With HSE12s, we obtain for a (100) film of Ti2NbC (about 10 Å thick (on the ordered crystal's own axes)) a work function of 4.1 eV.
Calculations on a (101)-oriented YGeS surface in P4/nmm (6.9 Å thick film) with LDA yield an ionization energy of 5.1 eV.